Simulation summary

Formula  Space group  Case  Method  Remark  Result
Cl occupying the oxygen site in amorphous 4:2:3 In-Ga-Zn oxide  -  site average  HSE06 + transition-state theory with r²SCAN prefactors  a learned potential made the glass; not checked against measurements; a lower hop is often missed; one hop doesn't show how mobile it is  log10 ν for the lowest-barrier Cl move to another site, ν in s⁻¹, q = +1, at 100 °C -8.5; log10 ν for the lowest-barrier Cl move to another site, ν in s⁻¹, q = +1, at 250 °C -2.5; log10 ν for the lowest-barrier Cl move to another site, ν in s⁻¹, q = +1, at 400 °C 0.8
orthorhombic TiSi<sub>2</sub> (titanium disilicide)  Cmcm, no. 63  vacancy-mediated migration of vanadium, Ti-site substitution plus Ti vacancy, a < c < b cell convention  RPBE on r²SCAN geometries  the same calculation in r2SCAN missed its lab check; an upper bound  E<sub>a</sub> for diffusion at constant c<sub>v</sub> 4.41 eV
hydroxylated monoclinic HfO2(-111), with 2.3 terminal OH, 2.3 bridging OH and 2.3 H2O per nm²  -  recoil ejection of OH from the surface, one run with OH recoiling as a unit at an initial 8.088 eV along the outward normal, bound to the surface by 1 O–Hf bond, its O starting 0.56 Å below the uppermost atom, 1.31 nm² supercell at 0 K  r²SCAN molecular dynamics  the fragment may still share charge with the slab where its flight was stopped  net restoring force F acting on the recoiling OH at 5.74 fs 2.53 eV/Å; net restoring force F acting on the recoiling OH at 11.95 fs 2.21 eV/Å; net restoring force F acting on the recoiling OH at 17.64 fs 1.67 eV/Å; net restoring force F acting on the recoiling OH at 25 fs 1.35 eV/Å; net restoring force F acting on the recoiling OH at 32.88 fs 1.27 eV/Å; net restoring force F acting on the recoiling OH at 41.33 fs 1.08 eV/Å
reaction Ni(tmeda)Cl* → Ni(tmeda)* + Cl* on Ni/Si-terminated NiSi(010) (axes b < a < c)  -  tmeda: tetramethylethylenediamine  harmonic transition-state theory on optB88-vdW//rev-vdW-DF2  the same calculation in rev-vdW-DF2 missed its lab check on barriers; only an estimate, as no saddle converged  log10 of the forward rate coefficient in s⁻¹ at 200 °C 10.5; log10 of the forward rate coefficient in s⁻¹ at 300 °C 10.8; log10 of the forward rate coefficient in s⁻¹ at 400 °C 11.1; log10 of the reverse reaction rate per site in s⁻¹ at unit coverages and 300 °C 6.9
hydroxylated hexagonal La<sub>2</sub>O<sub>3</sub>(0001) (10.0 OH/nm²)  -  C atom (in C6H16N2Zr; bonded to 3 H and C; one of 2 alike) of the adsorbed product of the step O-H* + O-Zr(NEtMe)3* → (O)2Zr(NEtMe)2* + HNEtMe (earlier: Zr(NEtMe)4 binds at O-H and loses NEtMe as HNEtMe), at a coverage of 0.83/nm²  PBEsol ΔSCF on r²SCAN+rVV10 geometries  its lab check passed, but had no case like this; one of several forms of this termination; the surface is metastable, as it has a lower form; the product may have lower forms; a little less sure, as it converged slowly  binding energy E<sub>b</sub> of the carbon 1s level with respect to the vacuum level of the surface without adsorbates (calibrated to one measured line) 288.51 eV
In3AlAs4  P-43m  Sc on In's site, an ordered alloy, in the growth that favours it most, with chemical potentials relative to the elements of -2.51 eV for Sc and 0 eV for In  r²SCAN+rVV10 with HSE06 band edges  not checked against measurements  E<sub>f</sub>(q = 0, E<sub>F</sub> = E<sub>VBM</sub>) 1.31 eV; formation energy for E<sub>F</sub> in the middle of the band gap 1.31 eV
diamond cubic Si  Fd-3m  B on Si's site next to Te on Si's site, net spin 0 μB at charge +1 and 1 μB at charge 0  HISS  depends on the cell's size  mass-weighted displacement ΔQ between charge states +1 and 0 0.34 amu^½ Å; largest atom displacement on changing charge state, +1/0 0.03 angstrom
HfZrO<sub>4</sub> (HZO)  P-1, no. 2  Rh dopant on a Zr site (RhZr), ordered alloy  DFT-HSE06  less sure for a partly filled d or f shell; a charge may not be stable; the host's gap may be too narrow  ε(−1/−2) − E<sub>v</sub> 4.10 eV; E<sub>c</sub> − ε(−1/−2) 1.35 eV; ε(−2/−3) − E<sub>v</sub> 4.23 eV; E<sub>c</sub> − ε(−2/−3) 1.22 eV
a-In–Ga–Zn–O with cation ratio In:Ga:Zn = 1:1:2  -  O atom (neighbours Ga at 1.91 Å (which has 4 O), Ga at 1.98 Å (4 O), In at 2.19 Å (5 O), In at 2.26 Å (6 O); 2.0 Å from the defect) at an O vacancy (charge +2; the missing O was bonded to 1 In and 2 Ga; nearest metals Ga at 1.8 Å, In at 2.4 Å, Ga at 2.7 Å, Ga at 3.2 Å and In at 3.6 Å)  DFT-r2SCAN  such values missed their lab check; a learned potential made the glass  C_Q(¹⁷O) -2.18 MHz; asymmetry parameter of the nuclear quadrupole interaction 0.61
reaction 2 Hf(N(CH3)2)4(g) + SiHCl3(g) → Hf2Si(s) + 8 CH3NCH2(g) + 3 H2(g) + 3 HCl(g)  -  -  optB88-vdW//rev-vdW-DF2  this method missed its lab check, putting depositions too far uphill  reaction energy from total electronic energies 13.94 eV; ΔG<sub>rxn</sub> (200 °C, each gas at 1 bar) 5.26 eV; ΔG<sub>rxn</sub> (300 °C, each gas at 1 bar) 3.73 eV; ΔG<sub>rxn</sub> (400 °C, each gas at 1 bar) 2.20 eV
clean m-ZrO<sub>2</sub>(-111)  -  Zr atom (bonded to 3 N, H and 5 C, and to O of the surface) of intact adsorbed ZrCp(NMe2)3, at a coverage of 0.75/nm²  PBEsol ΔSCF on r²SCAN+rVV10 geometries  not checked against measurements; less sure for a transition metal in a compound  Zr 3d5/2 core-level binding-energy shift relative to Zr bonded to 3 N and 5 C in gaseous ZrCp(NMe2)3 1.34 eV
bixbyite indium oxide  Ia-3, no. 206  As dopant on an O site (AsO), net magnetization 1 μB (q = +4), 0 μB (q = +3)  HSE06 + one-dimensional multiphonon theory  it has rearranged away from the named sites; one charge is never the lowest (negative U); from an extrapolated curve; such values missed their lab check badly, and real capture can be far faster  direct non-radiative multiphonon capture cross-section for electrons at 300 K, defect initially in charge state +4 5.5e-14 cm²; direct non-radiative multiphonon capture cross-section for electrons at 150 K, defect initially in charge state +4 9.3e-14 cm²; direct non-radiative multiphonon capture cross-section for electrons at 450 K, defect initially in charge state +4 3.9e-14 cm²; direct multiphonon rate coefficient for electron capture at T = 300 K into the defect with initial charge q = +4 1.4e-06 cm³/s; E<sub>σ</sub> for electron capture near 300 K, initial charge state q = +4 -0.02 eV
bare bixbyite Sc<sub>2</sub>O<sub>3</sub>(111) surface  -  ligand transfer O* + CCl4 → O-CCl3* + Cl*, which hands Cl to a top Sc atom (originally bonded to 5 O), 1.67 nm² surface cell  r²SCAN+rVV10  the ligand ends on another atom  Cl···Sc distance in the product between the atoms meant to bond 4.29 angstrom; bond length of the newly formed C–O bond in the product state 1.31 angstrom
InAl3As4  P-43m  Au on In's site, an ordered alloy  DD-RSH-CAM  -  photoluminescence linewidth at 300 K for recombination of a valence-band hole with the defect in charge state -2 0.23 eV
rutile titanium dioxide  P4<sub>2</sub>/mnm, no. 136  Re dopant on a Ti site (ReTi), net magnetization 0 μB (q = +3), 1 μB (q = +2)  HISS  depends on the cell's size; such values missed their lab check  relaxation energy in charge state +3, from the equilibrium geometry of charge state +2 1.10 eV; Huang–Rhys factor in charge state +3, starting from the geometry of charge state +2 22; effective vibrational energy ħΩ of the charge +3 state along the +3/+2 configuration coordinate 43 meV; relaxation energy in charge state +2, from the equilibrium geometry of charge state +3 1.08 eV; Huang–Rhys factor in charge state +2, starting from the geometry of charge state +3 24; effective vibrational energy ħΩ of the charge +2 state along the +3/+2 configuration coordinate 38 meV
amorphous indium gallium oxide with an atomic In:Ga ratio of 2:1  -  O atom (neighbours Ga at 1.95 Å (which has 5 O), In at 2.11 Å (6 O), In at 2.22 Å (6 O), In at 2.26 Å (6 O); 2.74 Å from the defect) at interstitial H (charge -1; as H on metal; nearest metals In at 1.9 Å, In at 1.9 Å, Ga at 2.6 Å, In at 3.2 Å and Ga at 3.3 Å)  DFT-r2SCAN  not checked against measurements; a learned potential made the glass; usually not the lowest form at this charge; includes a lasting rearrangement of the glass; without the cell's charged background, about 0.2 eV higher per unit of positive charge; with the core hole its sign may differ  O 1s binding energy shift in the initial-state approximation, relative to the O mean in the pristine film -0.76 eV; initial-state O 1s core-level shift (CLS) from the same atom's binding energy in the pristine structure -0.47 eV
amorphous indium gallium oxide with an atomic In:Ga ratio of 1:2  -  Ga atom (bonded to 5 O; 3.81 Å from the defect) at an O vacancy holding two H (charge +2; as one H on metal and a hydroxyl; the missing O was bonded to 2 In and 1 Ga; nearest metals Ga at 1.9 Å, In at 2.7 Å, Ga at 3.0 Å, Ga at 3.2 Å and In at 3.4 Å)  DFT-r2SCAN  not checked against measurements; a learned potential made the glass; without the cell's charged background, about 0.2 eV higher per unit of positive charge; with the core hole its sign may differ  Ga 1s binding energy shift in the initial-state approximation, relative to the Ga mean in the pristine film 0.08 eV; initial-state Ga 1s core-level shift (CLS) from the same atom's binding energy in the pristine structure -0.05 eV
rupture of the In–O linkage of In(OH)<sub>2</sub>(H<sub>2</sub>O)–OSi(OH)<sub>3</sub> (a molecular model of indium silicate) on reaction with HCl in water  -  3 extra explicit H2O, [preassociated etchant] = 1 M, via initial coordination of the entering group to the metal  ωB97M-V/C-PCM//B3LYP-D4  this method missed its lab check; the change with temperature is unreliable; the metal has fewer neighbors than in many solids, so may react far more easily than its film; the metal may hold too few waters; ωB97M-V's barriers on metals are below measured ones; forms with a further bridge, which can be much lower, were left out  log10 of the pseudo-first-order Eyring rate constant per bond in s⁻¹ at 80 °C and 1 mol/L preassociated etchant 8.4
GaN (gallium nitride)  -  Mn dopant on a Ga site next to the Be interstitial (Mn<sub>Ga</sub>–Be<sub>i</sub>), charge +1, spin 5/2, about Cs symmetry, nucleus: Ga with 4 N at 1.88 to 2.03 Å and 1 Be at 2.27 Å, 3.6 Å from the atom with the most spin, mean of 2 alike  DD-PBE0 on HSE06 geometries  -  ⁶⁹Ga quadrupole coupling constant 38.1 MHz; integrated spin magnetization in the atom's Voronoi volume 0.007 electrons
gas-phase ion-pair formation e⁻ + CrCp(CO)(NO) → CrCp(CO)⁺ + NO⁻ + e⁻  -  -  PBE0-D3(BJ)//ωB97X-D3(BJ)  not checked against measurements  0 K thermochemical threshold energy 8.62 eV
Ge (germanium)  -  Bi substitutional next to a S substitutional (BiGe–SGe), at the measured lattice, charge 0, spin 1/2, about Cs symmetry, nucleus: Bi with 3 Ge at 2.69 to 2.72 Å, part of the defect, 3.58 Å from the atom with the most spin  DD-PBE0 on HSE06 geometries  this charge is never the stable one; sensitive to the k-mesh  integrated spin magnetization in the atom's Voronoi volume 0.021 electrons
MoO<sub>2</sub>I<sub>2</sub>(ads) → MoOI<sub>2</sub>(ads) + O(ads) on Mo(110) at an Al precoverage of 14.3 nm⁻²  -  surface cell area 1.12 nm²  RPBE//rev-vdW-DF2  it may split as it lands  barrier height from the adsorbed reactant to the transition state 0.42 eV
InGaZnO<sub>4</sub> in the amorphous state  -  reaction Ga-O + H2O → Ga-OH + H-O of one molecule with one Ga-O bond, one typical bond, r(Ga–O) = 1.84 Å, CN(attacked Ga) = 4 O, CN(leaving O) = 2 Ga + 1 Zn, θ at O = 118°, 122° relative to the bond  PBE0-D3(BJ) on r²SCAN+rVV10 geometries  barely checked against measurements; a learned potential made the glass; other bonds change too; probably about 0.2 eV too low, to judge by coupled cluster on molecules; the search is unsure in glasses with a metal; the attacked bond doesn't fully break; includes a lasting rearrangement of the glass  ΔE‡ (relative to the separated gas molecule and glass) 1.60 eV
zinc-blende SiGe  -  W interstitial (W<sub>i</sub>), an ordered alloy, charge +1, spin 1/2, about C3v symmetry, nucleus: Ge with 4 Si at 2.40 Å, 4.92 Å from the atom with the most spin  PBEsol on HSE06 geometries  sensitive to the k-mesh; the isotropic part lacks core polarization  ⁷³Ge Fermi contact hyperfine interaction -13.0 MHz; anisotropic ⁷³Ge hyperfine coupling constant b (A∥ = a + 2b) -2.46 MHz